Calculated properties

We ran PET-OMat-S+D3(BJ) (machine-learned potential) on In5Sb2As3 [C2] and found that its lowest optical phonon at the zone centre (negative if imaginary) is 49.13 cm⁻¹.
We ran MACE-MPA-0 (machine-learned potential) on zincblende HgSe [F$\bar{4}$3m] (under biaxial strain of +4.5% in the (001) plane, other dimensions fixed) and found that its lowest optical phonon at the zone centre (negative if imaginary) is 79.03 cm⁻¹.